First-principles data

one CH<sub>4</sub> molecule on free-standing monolayer h-BN with a 13-atom hole of the three rings about one B, singly H-terminated at all 9 rim atoms, in its physisorption well on the way in by r²SCAN+rVV10 -> largest displacement of an atom of the sheet 0.71 Å, net spin moment 0.00 μB